Simulation summary

compound; symmetry; system; theory; remark; result
Al3GaMn; Imma, orthorhombic; NSP calculation; SOGGA; -; "DOS near EF (about ±0.2 eV) 0.549 states/eV per atom; energy referenced to the solution from a ferromagnetic initial guess 10.20 meV per Mn atom"
TiZn2Al5; C2/m; +1% biaxial strain in the (010) plane; HSE; -; "DOS near EF (about ±0.2 eV) 0.247 states/eV per atom; E_strained − E_unstrained 1.762 meV atom⁻¹; average of the two in-plane principal stresses (tension taken as positive) 1.742 GPa"
Fe2MnNb3; P4/mmm, tetragonal; -; AM05; doubtful; "DOS near EF (about ±0.2 eV) 0.736 states/eV per atom; largest atomic spin magnetic moment 1.079 μB"
Ga2AuBa; Cmcm, orthorhombic; -; r²SCAN; -; "DOS near EF (about ±0.2 eV) 0.388 states/eV per atom; Voigt–Reuss–Hill shear modulus 21.59 GPa; aggregate Young's modulus Y (VRH) 56.97 GPa; isotropic Poisson ratio (VRH) 0.319; vL (polycrystal) 3.202 km/s; transverse elastic wave velocity in the polycrystal 1.650 km/s"
Rb; I4/mmm; -; LDA (VWN); -; "DOS near EF (about ±0.2 eV) 0.904 states/eV per atom; mean Fermi velocity ⟨vF⟩ 7.213 10⁵ m/s"
GaNi6Ti; P4/mmm, tetragonal; sheared by +5.4% between the [100] and [001] axes; r2SCAN+SOC; -; DOS near EF (about ±0.2 eV) 0.752 states/eV per atom
Co4Ga3Sn; R-3m; -; AM05; -; "DOS near EF (about ±0.2 eV) 0.521 states/eV per atom; degree of spin polarisation around EF 29.85 %; largest atomic spin magnetic moment 0.571 μB"
Pd2Te3; R-3m; -; rev-vdW-DF2; -; DOS near EF (about ±0.2 eV) 0.403 states/eV per atom